Computed values

At the PBE0 level, barium lanthanum copper oxide (BaLaCu₂O₄) (Pmma, orthorhombic) shows a heat of formation of -2.08 eV atom⁻¹. At the r2SCAN level, intermetallic Hf₂FeAl₃ (P6₃/mmc, hexagonal) shows a heat of formation of -0.47 eV atom⁻¹.